## Ti3Sn in #223
PET-OMat-S (machine-learned potential) results
formation enthalpy: -0.3 eV atom⁻¹

## HfWSi2C4 in #156
HSE06 hybrid DFT results
formation enthalpy: 0.1 eV atom⁻¹

## Ga5B3N6As2 in #156
r2SCAN meta-GGA results
formation enthalpy: -0.2 eV atom⁻¹

## ordered HgSn0.5Ge0.5As2 in #82
MS-B86bl results
formation enthalpy: 0.0 eV atom⁻¹

## MgZn2S3 in R3m
PET-OMat-S+D3(BJ) (machine-learned potential) results
formation enthalpy: -1.1 eV atom⁻¹

## Cu2In in #227
HSE06 hybrid DFT results
formation enthalpy: -0.1 eV atom⁻¹
experiment: Cu2In (η, P63/mmc): formation enthalpy -24 kJ/mol

## ScCu2 in #191
HSE06 hybrid DFT results
remark: doubtful: it includes the strain energy of another functional's geometry
formation enthalpy: -0.2 eV atom⁻¹

## NaScTi2O6 in #146
DFT (PBEsol) results
formation enthalpy: -3.1 eV atom⁻¹

## hexagonal zirconium(II) oxide
TM results
formation enthalpy: -2.8 eV atom⁻¹

## LaPtN in #131
optB88-vdW results
remark: doubtful: it includes the strain energy of another functional's geometry
formation enthalpy: -1.1 eV atom⁻¹

## ZrNb2C2 in #71
SOGGA results
formation enthalpy: -0.7 eV atom⁻¹

## ordered SiS0.5Se1.5 in #8
DFT-LDA results
formation enthalpy: -0.4 eV atom⁻¹